{"formula": "CrTiN₂", "sg": "P4/mmm", "case": "-3% [001] uniaxial strain", "xc": "GGA-PBE", "average strain perpendicular to the loading direction [%]": 0.467}
{"formula": "Mn₂AuZn", "sg": "P4/mmm", "case": "-1.5% [001] uniaxial strain", "xc": "GGA-PBE", "average strain perpendicular to the loading direction [%]": 0.675}
{"formula": "Ga₂CS", "sg": "R3m", "case": "+2% [0001] uniaxial strain", "xc": "GGA-PBEsol", "average strain perpendicular to the loading direction [%]": -0.239}
{"formula": "TiSiC₂", "sg": "R3m", "case": "-0.8% [0001] uniaxial strain", "xc": "GGA-PBEsol", "average strain perpendicular to the loading direction [%]": 0.182}
{"formula": "TaWC₂", "sg": "R-3m", "case": "+2.4% [1-100] uniaxial strain", "xc": "GGA-PBE", "average strain perpendicular to the loading direction [%]": -0.656}
{"formula": "CsRbFCl", "sg": "P4mm", "case": "+0.5% [110] uniaxial strain", "xc": "GGA-PBE", "average strain perpendicular to the loading direction [%]": -0.134}
{"formula": "B2AlP2As", "sg": "P3m1", "case": "-1.2% uniaxial strain along [0001]", "xc": "GGA-PBE", "average strain perpendicular to the loading direction [%]": 0.205}
{"formula": "YAgTe₂", "sg": "P-42₁m", "case": "-1% [110] uniaxial strain", "xc": "GGA-PBEsol", "average strain perpendicular to the loading direction [%]": 0.274}
{"formula": "HfOs₂ Laves phase", "case": "-0.75% [11-20] uniaxial strain", "xc": "r²SCAN", "average strain perpendicular to the loading direction [%]": 0.252}
{"formula": "matlockite-type SrFBr", "case": "-1% [110] uniaxial strain", "xc": "GGA-PBE", "average strain perpendicular to the loading direction [%]": 0.483}
{"formula": "rhombohedral MoS₂", "case": "+1% [0001] uniaxial strain", "xc": "PBE+D3(BJ)", "average strain perpendicular to the loading direction [%]": -0.050}
{"formula": "rhombohedral Al₄C₃", "case": "+1% [0001] uniaxial strain", "xc": "GGA-PBE", "average strain perpendicular to the loading direction [%]": -0.118}
{"formula": "PdNiSi", "sg": "P-62m", "case": "+1.5% [0001] uniaxial strain", "xc": "GGA-PBEsol", "average strain perpendicular to the loading direction [%]": -0.671}
{"formula": "B₅P₃As₂", "sg": "R3m", "case": "-1.5% [0001] uniaxial strain", "xc": "GGA-PBEsol", "average strain perpendicular to the loading direction [%]": 0.161}
{"formula": "TiTa2NbCo8", "sg": "R3m", "case": "+1.6% uniaxial strain along [0001]", "xc": "GGA-PBEsol", "average strain perpendicular to the loading direction [%]": -0.377}
{"formula": "Hf₅CN₄", "sg": "R-3m", "case": "+1% [0001] uniaxial strain", "xc": "GGA-PBEsol", "average strain perpendicular to the loading direction [%]": -0.275}
{"formula": "Mg2SnSiO6", "sg": "R3", "case": "+2.4% uniaxial strain along [0001]", "xc": "GGA-PBE", "average strain perpendicular to the loading direction [%]": -0.321}
{"formula": "HgCdSTe", "sg": "P3m1", "case": "-0.75% uniaxial strain along [11-20]", "xc": "GGA-PBEsol", "average strain perpendicular to the loading direction [%]": 0.272}
{"formula": "ordered ZnSe₀.₈₇₅Te₀.₁₂₅", "sg": "R3m", "case": "+1.5% [0001] uniaxial strain", "xc": "GGA-PBEsol", "average strain perpendicular to the loading direction [%]": -0.358}
{"formula": "T2-V₅B₂Si", "case": "+2% [110] uniaxial strain", "xc": "r²SCAN", "average strain perpendicular to the loading direction [%]": -0.415}
{"formula": "CdMnSeTe", "sg": "R3m", "case": "+1% [0001] uniaxial strain", "xc": "GGA-PBEsol", "remark": "not the ground state", "average strain perpendicular to the loading direction [%]": -0.299}
{"formula": "Sc₄In₂AlN₇", "sg": "R3m", "case": "+0.75% [0001] uniaxial strain", "xc": "GGA-PBE", "average strain perpendicular to the loading direction [%]": -0.132}
{"formula": "ordered Mg₀.₂₅Zn₀.₇₅O", "sg": "P3m1", "case": "+3% [0001] uniaxial strain", "xc": "GGA-PBEsol", "average strain perpendicular to the loading direction [%]": -0.931}
{"formula": "HfSiTe", "sg": "P4/nmm", "case": "+1.5% [110] uniaxial strain", "xc": "PBE+D3(BJ)", "average strain perpendicular to the loading direction [%]": -0.718}
{"formula": "CaGaAl2As", "sg": "P3m1", "case": "-2% uniaxial strain along [0001]", "xc": "GGA-PBE", "average strain perpendicular to the loading direction [%]": 0.464}
{"formula": "ordered In₀.₅Ga₀.₅S", "sg": "P-6m2", "case": "-1.5% [0001] uniaxial strain", "xc": "PBE+D3(BJ)", "average strain perpendicular to the loading direction [%]": 0.183}
{"formula": "SnSb", "sg": "P4/mmm", "case": "+1.5% [110] uniaxial strain", "xc": "GGA-PBE", "average strain perpendicular to the loading direction [%]": -0.693}
{"formula": "InGa₂AlO₆", "sg": "R3", "case": "+2% [0001] uniaxial strain", "xc": "GGA-PBE", "average strain perpendicular to the loading direction [%]": -0.386}
{"formula": "Ta3WC4", "sg": "R-3m", "case": "-2% uniaxial strain along [0001]", "xc": "GGA-PBEsol", "average strain perpendicular to the loading direction [%]": 0.601}
{"formula": "Al₃P₂As", "sg": "P3m1", "case": "+1% [0001] uniaxial strain", "xc": "GGA-PBE", "average strain perpendicular to the loading direction [%]": -0.190}
{"formula": "ordered Ta₀.₅Nb₀.₅Co₃", "sg": "P4/mmm", "case": "+0.8% [001] uniaxial strain", "xc": "GGA-PBE", "average strain perpendicular to the loading direction [%]": -0.248}
{"formula": "CuInO₂", "sg": "P3m1", "case": "+3% [0001] uniaxial strain", "xc": "GGA-PBEsol", "average strain perpendicular to the loading direction [%]": -0.756}